DFT results

| Formula | Symmetry | Method | Remark | Result |
|---|---|---|---|---|
| cubic Co2MnSi (110) on a rhombohedral TiNb3O6 (10-11) substrate | - | r²SCAN+rVV10 with HSE06 band edges | this method failed a lab check: a barrier's change between two metals on one substrate | Φ_Bn 0.728 eV; Φ_Bp 0.620 eV |
| Be/InP (110) interface | - | r²SCAN | - | specific interfacial energy 1.63 J/m² |
| Pnma Ca3SiO(001) on Fd-3m Ge(110), fit 2 | - | r²SCAN+rVV10 with HSE06 band edges | - | barrier height for holes going from Ca3SiO to Ge -0.0979 eV; barrier height for electrons going from Ge to Ca3SiO -0.215 eV |
| a-Al2O3/LaPt interface | - | r²SCAN | a learned potential made the glass; this method failed a lab check: effective work function on HfO₂ | effective metal work function 3.43 eV |
| F-43m CdSe(110) on Pnma LaYO3(001) | - | r²SCAN+rVV10 | - | interfacial work of separation 1.14 J/m²; d_min (film–substrate) 2.15 Å |
| tetragonal AlInP2 (100) [zincblende (110)] on top of orthorhombic SrV2O6 (001) | - | r²SCAN+rVV10 with HSE06 band edges | - | barrier height for holes going from AlInP2 to SrV2O6 2.82 eV; barrier height for electrons going from SrV2O6 to AlInP2 0.800 eV |
| rhombohedral Ni3S2 (10-11) on a cubic LaN (100) substrate | - | r²SCAN+rVV10 with HSE06 band edges | this method failed a lab check: a barrier's change between two metals on one substrate | Φ_Bn -0.0250 eV; Φ_Bp 0.667 eV |
| β-W (110) on a 1:2 ordered perovskite Ba3MgNb2O9 (11-20) substrate | - | r²SCAN+rVV10 with HSE06 band edges | this method failed a lab check: a barrier's change between two metals on one substrate | Φ_Bn 0.327 eV; Φ_Bp 3.93 eV |
| corundum-type In2O3 (11−20)–Ru (0001) interface | - | r²SCAN+rVV10 with HSE06 band edges | - | Φ_Bn -0.244 eV |
| orthorhombic Co2Si (101) on a cubic Y2O3 (110) substrate | - | r²SCAN+rVV10 with HSE06 band edges | this method failed a lab check: a barrier's change between two metals on one substrate | Φ_Bn 1.97 eV; Φ_Bp 3.71 eV |
| tetragonal RbAgO (101)/cubic BeSe (110) stack, coincidence cell 2 | - | r²SCAN+rVV10 | - | interfacial work of separation 0.577 J/m²; d_min (film–substrate) 1.48 Å; dipole potential step across the interface -1.92 eV |
| tetragonal MgAs4 (100) on top of orthorhombic Bi2S3 (100) | - | r²SCAN+rVV10 with HSE06 band edges | - | barrier height for holes going from MgAs4 to Bi2S3 1.09 eV; barrier height for electrons going from Bi2S3 to MgAs4 0.863 eV |
| a-Al2O3/HfNb interface | - | r²SCAN with HSE06 band edges | a learned potential made the glass; doubtful | Φ_Bp 4.54 eV |
| C-terminated W2C (110)–In (101) interface | - | r²SCAN+rVV10 | - | interfacial work of separation 1.86 J/m²; work of adhesion (capped at twice the metal surface energy) 1.03 J/m²; equilibrium contact angle 0 degrees; vertical distance across the interface 2.19 Å |
| orthorhombic TiGe2 (111)/β-W (100) stack | - | r²SCAN+rVV10 | - | interfacial work of separation 4.06 J/m²; d_min (film–substrate) 2.48 Å; contact potential difference (CPD) 0.0475 eV |
| tetragonal Nb3Si2 (111)/cubic Ba2MgWO6 (111) stack | - | r²SCAN+rVV10 | - | d_min (film–substrate) 1.81 Å; dipole potential step across the interface 2.76 eV |
| half-Heusler ZrCoBi (110)/tetragonal CuGaS2 (110) stack | - | r²SCAN+rVV10 | - | interfacial work of separation 1.48 J/m²; d_min (film–substrate) 2.16 Å; dipole potential step across the interface -1.09 eV |
| Fm-3m RbH(100) on F-43m ZnTe(110), fit 2 | - | r²SCAN+rVV10 with HSE06 band edges | - | barrier height for holes going from RbH to ZnTe 0.956 eV; barrier height for electrons going from ZnTe to RbH 2.82 eV |
| 2D heterostructure HfS3/phosphorene | - | r²SCAN+rVV10 with HSE06 band edges | - | barrier height for electrons going from phosphorene to HfS3 -0.811 eV |
| fcc Cu (111)/monoclinic Ga2Se3 (010) stack | - | r²SCAN+rVV10 | this method failed a lab check: work of separation | interfacial work of separation 1.33 J/m² |
| BN on PdSe2 | - | r²SCAN+rVV10 | - | binding energy E_b 14.8 meV Å⁻²; d_interlayer 3.36 Å; interlayer dipole step -0.199 eV |
| P212121 BaSiO3(001) on P21/c La2SiO5(010) | - | r²SCAN+rVV10 | - | interfacial work of separation 0.922 J/m²; d_min (film–substrate) 2.41 Å; dipole potential step across the interface -0.990 eV |
| P4/mbm Mo3B2(110) on P6222 CrSi2(10-10) | - | r²SCAN+rVV10 | - | d_min (film–substrate) 2.07 Å |
| orthorhombic BiTi8O7 (010) on a tetragonal AlInP2 (100) [zincblende (110)] substrate | - | r²SCAN+rVV10 with HSE06 band edges | this method failed a lab check: a barrier's change between two metals on one substrate | Φ_Bn 1.10 eV; Φ_Bp 1.09 eV |
| Ibam SiSe2(100) on C2/c Ta2O5(100) | - | r²SCAN+rVV10 | - | interfacial work of separation 0.273 J/m²; d_min (film–substrate) 2.98 Å; dipole potential step across the interface -0.632 eV |
| I-42d SiO2(101) on I41/amd ZrSiO4(110) | - | r²SCAN+rVV10 with HSE06 band edges | - | barrier height for holes going from SiO2 to ZrSiO4 -0.128 eV; barrier height for electrons going from ZrSiO4 to SiO2 1.21 eV |
| tetragonal ZrH2 (112)/cubic SiGe (110) stack | - | r²SCAN+rVV10 | - | d_min (film–substrate) 2.39 Å; dipole potential step across the interface -2.11 eV |
| ZnSe/SiGe (Ge content 87.5%) interface, strained to Ge (110) | - | HSE06 with spin–orbit coupling | this method failed a lab check: barrier for electrons | barrier height for electrons going from ZnSe to Si0.125Ge0.875 -0.0613 eV |
| Pm-3m LuPd(111) on Pnnm CaCl2(010) | - | r²SCAN+rVV10 | this method failed a lab check: work of separation | interfacial work of separation 0.707 J/m² |
| monolayer ZrS3 on Hf(10-10) | - | r²SCAN+rVV10 with HSE06 band edges | the sheet didn't stay whole; this method failed a lab check: a barrier's change between two contacts, against spectra | Φ_Bn -0.308 eV; Φ_Bp 2.33 eV |
| W-terminated WC (0001)–Au (111) interface | - | r²SCAN+rVV10 | - | interfacial work of separation 4.25 J/m²; work of adhesion (capped at twice the metal surface energy) 2.45 J/m²; equilibrium contact angle 0 degrees; vertical distance across the interface 2.24 Å |
| NiVTe2 | No. 164 | r²SCAN | - | incompressibility 62 GPa |